Computed values

## Dy1 K1 O6 Ti2 (space group Pmc21)
r2SCAN, of the electrons alone, at long wavelengths results
index of refraction (n): 2.312
birefringence δ: 0.098

## Ce1 La1 O6 Ta1 (space group P321)
r2SCAN, of the electrons alone, at long wavelengths results
index of refraction (n): 2.247
birefringence δ: 0.048

## Li1 O6 Ta1 W1 (space group R3)
r2SCAN, of the electrons alone, at long wavelengths results
index of refraction (n): 2.258
birefringence δ: 0.023

## H3 Li1 O5 S1 (space group P1)
r2SCAN, of the electrons alone, at long wavelengths results
index of refraction (n): 1.477
birefringence δ: 0.038

## Ge1 In1 N3 Zn1 (space group P21)
r2SCAN, of the electrons alone, at long wavelengths results
index of refraction (n): 2.520
birefringence δ: 0.039

## Au1 Li1 S1 (space group Cmme)
r2SCAN, of the electrons alone results
index of refraction (n): 2.439

## Ca1 O8 Re2 (space group I-4)
r2SCAN, of the electrons alone, at long wavelengths results
index of refraction (n): 1.763
birefringence δ: 0.062

## Hg1 O2 Rb2 (space group R-3m)
r2SCAN, of the electrons alone, at long wavelengths results
index of refraction (n): 1.595
birefringence δ: 0.224

## double perovskite Ba2LuTaO6
r2SCAN, of the electrons alone, at long wavelengths results
index of refraction (n): 2.085
birefringence δ: 0.000

## Ag2 Cs2 Te4 Zr1 (space group C222)
r2SCAN, of the electrons alone, at long wavelengths results
index of refraction (n): 2.338
birefringence δ: 0.177

## Cs2NaTa(O2)4 (space group I-42m)
r2SCAN, of the electrons alone, at long wavelengths results
index of refraction (n): 1.646
birefringence δ: 0.017

## LiIO3 (space group P63)
r2SCAN, of the electrons alone, at long wavelengths results
index of refraction (n): 1.853
birefringence δ: 0.130
expt.: refractive index 1.86 (single crystal), size of the birefringence 0.1406 (α, single crystal, at 1060 nm)